Calculated properties

| crystal | case | theory | remark | result |
|---|---|---|---|---|
| interstitial hydrogen in amorphous indium gallium zinc oxide (In:Ga:Zn = 2:3:1) | structure 6, 174 atoms per cell | HSE06 (relaxed in HSE06) | a learned potential made the glass; the activation energy is too high, to judge by measurements | long-range migration barrier from the deepest site (charge +1) 1.56 eV |
| vacant O site in low-density amorphous InGaZnO₄ (mass density 5.53 g/cm³) | structure 6, 168 atoms per cell | r2SCAN | a learned potential made the glass; not checked against measurements | long-range migration barrier from the deepest site (charge +2) 1.23 eV |
| vacant O site in amorphous In₂O₃ | structure 7, 180 atoms per cell | HSE06 | a learned potential made the glass; not checked against measurements; corrected for the glass's own relaxation | long-range migration barrier from the deepest site (charge +2) 1.56 eV |
| an O vacancy in amorphous In-Zn oxide (In:Zn = 2:1) | mean over samples | r2SCAN | a learned potential made the glass; not checked against measurements | long-range migration barrier from the deepest site (charge +2) 1.12 eV |
| oxygen vacancy (V_O) in amorphous indium gallium oxide with In:Ga = 1:2 | structure 7, 180 atoms per cell | DD-PBE0 | a learned potential made the glass; not checked against measurements | long-range migration barrier from the deepest site (charge +2) 2.18 eV |
| an O vacancy in amorphous In-Ga oxide (In:Ga = 1:1) | 180-atom sample no. 7 | HSE06 | a learned potential made the glass; not checked against measurements; corrected for the glass's own relaxation | long-range migration barrier from the deepest site (charge +2) 1.33 eV |
| an O vacancy in amorphous In-Zn oxide (In:Zn = 1:1) | 162-atom sample no. 4 | HSE06 | a learned potential made the glass; not checked against measurements; the highest saddle's energy is only estimated | long-range migration barrier from the deepest site (charge +2) 1.46 eV |
| interstitial hydrogen in amorphous indium gallium zinc oxide (In:Ga:Zn = 2:2:1) | structure 3, 168 atoms per cell | HSE06 | a learned potential made the glass; the activation energy is too high, to judge by measurements | long-range migration barrier from the deepest site (charge +1) 1.32 eV |
| oxygen vacancy (V_O) in amorphous indium zinc oxide with In:Zn = 5:1 | structure 2, 174 atoms per cell | HISS | a learned potential made the glass; not checked against measurements | long-range migration barrier from the deepest site (charge +2) 0.88 eV |
| interstitial H in amorphous In-Ga-Zn oxide (In:Ga:Zn = 5:1:3) | 168-atom sample no. 2 | HSE06 | a learned potential made the glass; the activation energy is too high, to judge by measurements | long-range migration barrier from the deepest site (charge +1) 1.70 eV |
| oxygen vacancy (V_O) in amorphous gallium zinc oxide with Ga:Zn = 5:1 | structure 7, 174 atoms per cell | HSE06 | a learned potential made the glass; not checked against measurements | long-range migration barrier from the deepest site (charge +2) 1.33 eV |
| O-vacancy defect in a-In-Ga-Zn-O of metal composition In:Ga:Zn = 1:2:1 (atomic) | structure 4, 171 atoms per cell | HISS | a learned potential made the glass; not checked against measurements; corrected for the glass's own relaxation | long-range migration barrier from the deepest site (charge +2) 1.83 eV |
| O-vacancy defect in a-In-Ga-Zn-O of metal composition In:Ga:Zn = 3:2:1 (atomic) | structure 3, 174 atoms per cell | HSE06 | a learned potential made the glass; not checked against measurements; corrected for the glass's own relaxation | long-range migration barrier from the deepest site (charge +2) 1.19 eV |
| oxygen vacancy (V_O) in amorphous gallium zinc oxide with Ga:Zn = 2:1 | structure 3, 168 atoms per cell | r2SCAN | a learned potential made the glass; not checked against measurements | long-range migration barrier from the deepest site (charge +2) 1.81 eV |
| interstitial H in amorphous In-Ga-Zn oxide (In:Ga:Zn = 2:1:1) | 171-atom sample no. 8 | HSE06 | a learned potential made the glass; the activation energy is too high, to judge by measurements | long-range migration barrier from the deepest site (charge +1) 1.57 eV |
| vacant O site in amorphous Ga₂O₃ | structure 5, 180 atoms per cell | HISS | a learned potential made the glass; not checked against measurements | long-range migration barrier from the deepest site (charge +2) 2.55 eV |
| an O vacancy in amorphous In-Ga-Zn oxide (In:Ga:Zn = 4:2:3) | 168-atom sample no. 4 | r2SCAN | a learned potential made the glass; not checked against measurements | long-range migration barrier from the deepest site (charge +2) 1.29 eV |
| O-vacancy defect in a-In-Ga-Zn-O of metal composition In:Ga:Zn = 4:1:1 (atomic) | structure 2, 174 atoms per cell | DD-PBE0 | a learned potential made the glass; not checked against measurements; the highest saddle's energy is only estimated; corrected for the glass's own relaxation | long-range migration barrier from the deepest site (charge +2) 1.54 eV |
| interstitial H in amorphous In-Ga-Zn oxide (In:Ga:Zn = 3:1:1) | 168-atom sample no. 1 | r2SCAN | a learned potential made the glass; the activation energy is too high, to judge by measurements | long-range migration barrier from the deepest site (charge +1) 1.29 eV |
| hydrogen interstitial (H_i) in amorphous Ga-Zn oxide with Ga:Zn = 1:1 | mean over samples | DD-PBE0 | a learned potential made the glass; the activation energy is too high, to judge by measurements | long-range migration barrier from the deepest site (charge +1) 1.35 eV |
| hydrogen interstitial (H_i) in amorphous In-Ga oxide with In:Ga = 1:5 | structure 6, 180 atoms per cell | HSE06 (relaxed in HSE06) | a learned potential made the glass; the activation energy is too high, to judge by measurements | long-range migration barrier from the deepest site (charge +1) 1.63 eV |
| interstitial hydrogen in amorphous indium gallium zinc oxide (In:Ga:Zn = 1:4:1) | structure 7, 174 atoms per cell | DD-PBE0 | a learned potential made the glass; the activation energy is too high, to judge by measurements | long-range migration barrier from the deepest site (charge +1) 1.32 eV |
| O-vacancy defect in a-In-Ga-Zn-O of metal composition In:Ga:Zn = 10:1:1 (atomic) | structure 1, 177 atoms per cell | HISS | a learned potential made the glass; not checked against measurements | long-range migration barrier from the deepest site (charge +2) 1.55 eV |
| hydrogen interstitial (H_i) in amorphous Ga-Zn oxide with Ga:Zn = 1:2 | structure 5, 156 atoms per cell | HSE06 | a learned potential made the glass; the activation energy is too high, to judge by measurements | long-range migration barrier from the deepest site (charge +1) 1.44 eV |